We ran r2SCAN meta-GGA on MnPd<sub>6</sub>Al [P4/mmm] and found that its formation enthalpy is -0.48 eV/atom.

When Cu<sub>5</sub>Au<sub>6</sub>Ga [P2/m] is calculated with r2SCAN meta-GGA, the formation enthalpy is -0.07 eV/atom.

We ran r2SCAN+rVV10 on C<sub>6</sub>H<sub>4</sub>BrNO [P2<sub>1</sub>/c] and found that its formation enthalpy is -0.07 eV/atom.

We ran r2SCAN+rVV10 on Ba4SbIBr2 [P2/m] and found that its formation enthalpy is -1.77 eV/atom.

We ran r2SCAN meta-GGA on HfZn<sub>3</sub> [Pm-3m] and found that its formation enthalpy is -0.22 eV/atom.

When WMn<sub>2</sub>P<sub>12</sub> [C2/c] is calculated with r2SCAN meta-GGA, the formation enthalpy is -0.32 eV/atom.

We ran r2SCAN meta-GGA on Ti<sub>3</sub>Nb<sub>2</sub>B<sub>6</sub> [Cmmm] and found that its formation enthalpy is -0.94 eV/atom.

We ran r2SCAN meta-GGA on Sc<sub>4</sub>ZrAl [Cmmm] and found that its formation enthalpy is -0.13 eV/atom.